First-principles data

Compound; Symmetry; Method; Cohesive energy from auxiliary-field quantum Monte Carlo [eV per atom]; Relative correlation contribution to the cohesive energy [%]
KAlO2; Fd-3m; AFQMC on cohesion (with the RPA's size correction); 5.26; 30.7